Calculated properties

crystal  symmetry  system  functional  remark  result
CaCsHF2  P4/mmm, #123  Cs-site Rb, 1 of 8 replaced  r2SCAN  -  ΔE_sub 0.1 eV
trichromium silicide  Pm-3n, #223  Si-site Pt, 1 of 8 replaced  PET-OMat-S (machine-learned potential)  -  ΔE_sub 1.4 eV
Ti3SnO7  P21/m, #11  Sn-site Bi, 1 of 4 replaced  HSE06  -  computed widest band gap in the vicinity of the Fermi level 2.150 eV; computed electronic gap between occupied and empty levels 0.000 eV
PdNiIn3  P-3m1  (11-20) surface, 8.9 Å film  HSE06  doubtful: it includes the strain energy of another functional's geometry  surface energy 1.0 J m-2
Ta5HfC6  P4/mmm, #123  C-site Cl (site 3 of 4), 1 of 24 replaced  r²SCAN+SOC  -  electronic DOS in a window of about ±0.4 eV centered on the Fermi energy 0.282 states/eV per atom
Zr2Sn  Pnma  -  HSE06  -  electronic DOS in a window of about ±0.4 eV centered on the Fermi energy 0.642 states/eV per atom
ScPd5Ag2  -  (100) film, about 8 Å thick ({110} on the underlying tetragonal axes)  HSE06  -  vacuum work function 4.5 eV
TiGeO4  P21212, #18  neutral antisite Ti on the Ge sublattice, supercell size: 24 atoms  HSE06  -  computed widest band gap in the vicinity of the Fermi level 3.864 eV; computed electronic gap between occupied and empty levels 3.864 eV
GaAl2Sb3  Cc  (010) surface, 19.5 Å film  PBEsol  -  ionisation energy 4.7 eV
Au2K8TeCl5  Fmm2, #42  close dopant pair  LDA  doubtful: it includes the strain energy of another functional's geometry  E(pair) − E(isolated defects) -2.088 eV
InPd5Ge  P4/mmm, #123  Pd-site Cu (12-fold site), 1 of 20 replaced  MACE-MPA-0 (machine-learned potential)  -  ΔE_sub 0.5 eV
Mg9In4  I4/m  Au substituting for Mg (site 3 of 3), 1 in 27  r²SCAN+SOC  -  electronic DOS in a window of about ±0.4 eV centered on the Fermi energy 0.357 states/eV per atom
Hf2N2O  I4/mmm, #139  -  HSE06  -  mean atomic volume 17 Å³ per atom
aluminum thiophosphate  C2/m, #12  2D form, 1L  BLYP+D3  -  m_e* 0.47 m0
Hf6RuGa2  P-62m  -  optB88-vdW  -  electronic DOS in a window of about ±0.4 eV centered on the Fermi energy 0.975 states/eV per atom
In7Sn3  P63mc  Pb substituting for In (6-fold site), 1 in 28  BEEF-vdW  -  electronic DOS in a window of about ±0.4 eV centered on the Fermi energy 0.512 states/eV per atom
InCu4Ti3  P4/mmm, #123  In-site Sn, 1 of 4 replaced  r2SCAN  -  ΔE_sub -0.1 eV
W3NbS6Se2  P-6m2, #187  neutral antisite Se on the W sublattice (site 2 of 2), supercell size: 36 atoms  r²SCAN+rVV10  -  electronic DOS in a window of about ±0.4 eV centered on the Fermi energy 0.274 states/eV per atom
Ti5Rh4Pd  P4/mmm  (101) surface, 11.5 Å film  LDA  -  vacuum work function 3.7 eV
Co2CaSiP  I4mm, #107  -  r2SCAN  -  a-axis lattice constant 3.802 Å; unit-cell edge length c 9.792 Å
Ag4Au7Pd  P-1, #2  neutral antisite Pd on the Ag sublattice (next to 3 Ag, 8 Au and 1 Pd), supercell size: 24 atoms  PBEsol  -  electronic DOS in a window of about ±0.4 eV centered on the Fermi energy 0.301 states/eV per atom
Al3Ni2PtCo2  Cmmm, #65  -  r2SCAN  -  electronic DOS in a window of about ±0.4 eV centered on the Fermi energy 0.791 states/eV per atom
YMg4Ca5(101)  P4/mmm, #123  film thickness 15.2 Å  r²SCAN+SOC  -  vacuum work function 3.1 eV
CoZrSi  P21/m, #11  -  r2SCAN  -  a-axis lattice constant 6.339 Å; b 3.832 Å; unit-cell edge length c 10.86 Å; crystal density 6.735 g/cm3; mean nearest-neighbour (NN) spacing 2.464 Å; angle β between the conventional lattice vectors a and c 91.06 deg
CdZnCu4Ge2S2Se6  Cm, #8  -  HSE06  -  crystal density 5.289 g/cm3; mean nearest-neighbour (NN) spacing 2.344 Å; a-axis lattice constant 11.09 Å; b 7.967 Å; unit-cell edge length c 7.926 Å; angle β between the conventional lattice vectors a and c 90.42 deg
ordered CdS0.4Se0.6(100)  I-4m2, #119  film thickness 8.5 Å  PET-OMAD-S+D3(BJ) (machine-learned potential)  -  surface energy 0.6 J m-2
In8Ag(100)  I4/mmm, #139  film thickness 14.7 Å  LDA  doubtful  electronic DOS in a window of about ±0.2 eV centered on the Fermi energy 0.428 states/eV per atom
RhIr3Y2  R-3m, #166  neutral missing Ir atom, supercell size: 24 atoms  r2SCAN  -  electronic DOS in a window of about ±0.4 eV centered on the Fermi energy 0.671 states/eV per atom
Sr2NiO3Cl  -  (100) film, about 8 Å thick  LDA  -  net spin moment 0.1 μ_B/atom
VCrRu2  P4/mmm  -  r2SCAN  -  mean atomic volume 13 Å³ per atom
VMo4  R-3m  (0001) surface, 4.5 Å film  r2SCAN  -  electronic DOS in a window of about ±0.2 eV centered on the Fermi energy 1.235 states/eV per atom
NbPt2  Immm  (110) surface, 9.1 Å film  HISS  doubtful: it includes the strain energy of another functional's geometry  surface energy 2.1 J m-2